First-principles data

r2SCAN+rVV10 predicts that GaN(10-10), with one NH2 on each top Ga and one H on each top N, after replacing 2.0 NH2 per nm² by Cl (0.99 nm² cell) (remark: from a provisional projection) has a mean ICOHP per Cl–Ga bond, added Cl with 1 Ga neighbours of -6.24 eV and an avg. Cl-Ga bond order from ICOBI, added Cl on 1 Ga of 0.77.